formula & symmetry & method & result & measured \\
\hline
Al9Au & Cmcm & r2SCAN meta-GGA & crystal density 4.37 g/cm3; ΔE vs. competing phases 45 meV/atom; cohesive energy 3.67 eV atom⁻¹; DOS at the Fermi level 0.34 per eV per atom & - \\
HfGe2 & Cmcm & r2SCAN meta-GGA & crystal density 10.08 g/cm3; ΔE vs. competing phases -20 meV/atom; cohesive energy 5.19 eV atom⁻¹; DOS at the Fermi level 0.27 per eV per atom & - \\
InPd2Sb & Fm-3m & HSE06 hybrid DFT & crystal density 10.15 g/cm3 & - \\
S4ScZr2 & P2/m & r2SCAN meta-GGA & crystal density 4.28 g/cm3; ΔE vs. competing phases 36 meV/atom; cohesive energy 5.84 eV atom⁻¹; DOS at the Fermi level 0.49 per eV per atom & - \\
AlAuNb6 & Pm-3 & r2SCAN meta-GGA & crystal density 9.22 g/cm3; ΔE vs. competing phases 20 meV/atom; cohesive energy 5.88 eV atom⁻¹; DOS at the Fermi level 1.35 per eV per atom & - \\
BaCN2 (barium cyanamide) & P6_3/mmc & DFT (PBEsol) & crystal density 3.70 g/cm3 & BaCN2 (orthorhombic, Pn21a or Pnma): density 3.11 g/cm³ (single crystal, X-ray density, X-ray diffraction) \\
S2ScY2 & I4/mmm & r2SCAN meta-GGA & crystal density 4.21 g/cm3; cohesive energy 5.42 eV atom⁻¹; DOS at the Fermi level 0.666 per eV per atom & - \\
AgAu3Sc & Cm & r2SCAN meta-GGA & crystal density 13.95 g/cm3; cohesive energy 3.96 eV atom⁻¹; DOS at the Fermi level 0.295 per eV per atom & - \\